First-principles data

Within HSE, a S_O center in LiORb in Pnma (1 of 8 replaced) is found to have a unit-cell edge length a of 6.699 Å, a unit-cell parameter b of 3.588 Å, a cell parameter along the c axis of 9.149 Å, an average bond length at the dopant site (3 nearest neighbors) of 2.312 Å and a relative change in volume per atom of 7.596 %.

Ag2HfS2Te in C2/m was studied in HSE, where its theoretical energy band gap equals 1.69 eV.

Within SOGGA, the (100) surface of Ta6WMo in I4/mmm (11.4 Å film) (remark: doubtful) is found to have an electronic DOS in a window of about ±0.2 eV centered on the Fermi energy of 0.958 states/eV per atom.

Within GGA-PBEsol, a Zn_Ge center (4-fold site) in Ge2Pt2Y in Cmme (1 of 12 replaced) is found to have a unit-cell edge length a of 5.899 Å, a unit-cell parameter b of 5.987 Å, a cell parameter along the c axis of 10.23 Å, an average bond length at the dopant site (4 nearest neighbors) of 2.535 Å and a relative change in volume per atom of -0.203 %.